According to r²SCAN+rVV10, ilmenite-type TiZnO3 (0001) in R-3 has an E_vac − E_CBM (semilocal DFT) of 3.11 eV and an ionization energy (IE) calculated with a semilocal XC functional of 6.58 eV.
At the DFT-r2SCAN level, the (001) facet of lithium niobium oxide (Li6Nb2O7) in P-1 shows an E_vac − E_CBM (semilocal DFT) of 1.19 eV and an ionization energy (IE) calculated with a semilocal XC functional of 1.65 eV.
At the r²SCAN+rVV10 level, the (02-27) facet of strontium lutetium oxide (Sr3Lu4O9) in R-3 (remark: about 0.7 eV more on a face of like energy; the crystal distorts in a learned potential) shows an E_vac − E_CBM (semilocal DFT) of 0.73 eV and an ionization energy (IE) calculated with a semilocal XC functional of 4.28 eV.
According to r²SCAN+rVV10, the (100) facet of mercury zinc sulfide (Hg2ZnS3) in Cmc21 has an E_vac − E_CBM (semilocal DFT) of 5.27 eV and an ionization energy (IE) calculated with a semilocal XC functional of 5.89 eV.
At the r²SCAN+rVV10 level, orthorhombic LuLaO3 (100) shows an E_vac − E_CBM (semilocal DFT) of 0.99 eV and an ionization energy (IE) calculated with a semilocal XC functional of 5.62 eV.
At the r²SCAN+rVV10 level, ZnSiF6 (01-12) in R-3 shows an E_vac − E_CBM (semilocal DFT) of 3.70 eV and an ionization energy (IE) calculated with a semilocal XC functional of 10.52 eV.
According to r²SCAN+rVV10, the (101) facet of barium lead oxide (BaPbO3) in Imma (remark: from the mean of two faces 1.6 eV apart; about 1.6 eV more on a face of like energy; a learned potential puts a cut that couldn't be used 0.08 J/m² lower) has an E_vac − E_CBM (semilocal DFT) of 4.67 eV and an ionization energy (IE) calculated with a semilocal XC functional of 4.97 eV.
According to r²SCAN+rVV10, Al2MgSiN4 (110) in I-42m (remark: from the mean of two faces 0.8 eV apart) has an E_vac − E_CBM (semilocal DFT) of 2.37 eV and an ionization energy (IE) calculated with a semilocal XC functional of 6.14 eV.